First-principles data

r2SCAN meta-GGA gives KGeH2 [P1] a formation energy of -0.2 eV/atom.

r2SCAN meta-GGA predicts that NiTi₄S₈ (nickel titanium sulfide) [C2/m] has a magnetic moment of 0.0 μB/atom.